First-principles data

Crystal  Symmetry  Case  Method  Remark  Result
YSeH  P-6m2  (11-20) surface, 9.5 Å film  LAK  -  calculated smallest direct gap 2.129 eV
Ni12PtCoMn2  I4/mmm  -  GGA-PBE  -  net moment 1.0 μB per atom
Hg2Mg  -  (001) thin film, thickness ≈ 14 Å, indices referred to the ordered cell, Pb substituted for the outermost Hg  vdW-DF-C09  -  density of states within about 0.2 eV of the Fermi level 0.319 states/eV per atom
Li3PS4 (lithium tetrathiophosphate)  I-42m  (100)-oriented surface, 14.0 Å thick layer  LDA  -  calculated band gap 1.9 eV
corundum-type diindium trioxide  R-3c  (0001)-oriented surface, 9.8 Å thick layer  AM05  -  surface energy 1.1 J/m²
tetragonal yttrium oxide chloride  -  (100)-oriented surface, 9.8 Å thick layer  r²SCAN  doubtful: it includes the strain energy of another functional's geometry  surface energy 0.9 J/m²
Ga6In2Se5S3  P3m1  Cd incorporated on the Ga sublattice (Cd_Ga) (site 2 of 6), with 5.56% cadmium  PBE+D3(BJ)  doubtful  net spin moment of the cell 0.124 μB; largest spin moment on one atom 0.018 μB
PtSSe  P3m1  Cl incorporated on the Se sublattice (Cl_Se) (site 3 of 4), 1 out of 12  GGA-PBEsol  doubtful: it includes the strain energy of another functional's geometry  substitution energy 0.2 eV
Al3Tl3P3SbAs2  P31m  neutral vacancy on the As sublattice (V_As), pure-element reservoirs, 36-atom supercell  GGA-PBEsol  -  defect formation energy 2.8 eV
WB4 (tungsten tetraboride)  Immm  with +1.5% equibiaxial strain applied parallel to (001)  GGA-PBEsol  -  density of states within about 0.4 eV of the Fermi level 0.109 states/eV per atom
Ge2Si3  C2/m  -  GGA-PBEsol  -  lattice constant a 20.32 Å; lattice constant b 3.914 Å; lattice constant c 5.529 Å; density 3.602 g/cm³; mean distance to the nearest neighbour 2.376 Å; β of the conventional cell 105.7 °
Td-tungsten(IV) telluride  -  two-dimensional (2D) nanosheet, 1L nanosheet  r²SCAN  -  density of states within about 0.2 eV of the Fermi level 0.147 states/eV per atom
CdPbSTe  Cm  -  GGA-PBE  -  calculated band gap 0.3 eV
CdZnTe2  P-4m2  -  RPBE  -  shear modulus (Hill average) 16.00 GPa; Young's modulus (Hill average) 41.47 GPa; Poisson's ratio (Hill average) 0.296; longitudinal speed of sound in a polycrystal 3.241 km/s; transverse speed of sound in a polycrystal 1.744 km/s; elastic Debye temperature 178.6 K
Sn4Si3GeO16  Pmm2  -  HSE06@PBE  -  calculated band gap 3.5 eV
GaBi  P4/nmm  (100) surface, 9.3 Å film  BLYP  doubtful: it includes the strain energy of another functional's geometry  surface energy 0.2 J/m²